Computed values

amorphous GaZnO_x (Ga/Zn = 2/1), O atom (neighbours Ga at 1.86 Å (which has 4 O), Ga at 1.90 Å (5 O), Ga at 2.04 Å (5 O); 3.81 Å from the defect) at an O vacancy (charge 0; the missing O was bonded to 3 Ga; nearest metals Ga at 1.4 Å, Ga at 1.6 Å, Ga at 2.3 Å, Zn at 3.2 Å and Ga at 3.3 Å), convolved with a 1 eV broadening function, energies calibrated on the observed peak of ZnO
functional: r2SCAN with half a core hole
remark: such values missed their lab check; a learned potential made the glass
E_onset (O K-edge, σ = 0.25 Mb): 532.48 eV
O K-edge absorption centroid position in the 528–548 eV window: 539.15 eV
O K-edge XAS peak position (1st of 4 peaks): 535.2 eV
E_peak (O K-edge XAS, 2nd of 4 peaks): 537.0 eV
energy position of peak 3 of 4 in the O K-edge absorption spectrum: 541.1 eV
O K-edge XAS peak position (4th of 4 peaks): 545.3 eV

diamond cubic Si (space group Fd-3m), Pt on Si's site next to S on Si's site, in its lowest form at each charge
functional: HSE
charge-state +1 relaxation volume, Fermi level pinned to the valence band edge: -4.2 Å³
ΔV_rel (q = +1, E_F = E_C): -7.1 Å³
minimum dE_f/dε over defect orientations for biaxial tensile strain in the (001) plane, q = +1, E_F at the VBM: -17 meV/%
upper bound over defect orientations of the formation energy change per unit tensile biaxial strain in the (001) plane, charge +1, Fermi level at VBM: 58 meV/%
minimum ∂E_form/∂ε over orientations, uniaxial tension along [110] with lateral relaxation, charge state +1, Fermi level at E_v: -34 meV/%
maximum strain derivative of the defect formation energy over orientations, uniaxial tension along [110], charge state +1, Fermi level at the VBM: 88 meV/%

amorphous SiO₂ with 4.1 OH/nm², band of the C-C stretch of CH3 bonded to C (mixed with the N-C stretch of CH2 bonded to C and N; the lower in wavenumber of 2 such; one mode per cell) at the reacting site before the step (O)2Hf(NEtMe)2* + H2O → (O)2Hf(NEtMe)(OH)* + HNEtMe (earlier: Hf(NEtMe)4 binds at O-H and loses NEtMe as HNEtMe, then the grafted group loses NEtMe as HNEtMe to another O-H), cell area 1.5 nm²
functional: rev-vdW-DF2
remark: not checked against measurements; one small patch, and a learned potential made the glass
per-cell infrared absorption intensity for light polarized normal to the surface: 1.4 km/mol

the aqueous conversion of [Ce(H3SiO4)(OH)(H2O)6]²⁺ (square antiprismatic, singlet, ligand bound by 1 O, protonated at O ×3) to [Ce(H3SiO4)(OH)(H2O)5]²⁺ (capped trigonal prismatic, singlet, ligand bound by 1 O, protonated at O ×3), balanced by liquid water; ligand, in any protonation state: silicate
functional: LC-ωPBE-D3(BJ)/SMD//B3LYP-D4 with no outer waters
remark: not checked against measurements
ΔG°(25 °C): -4.3 kJ/mol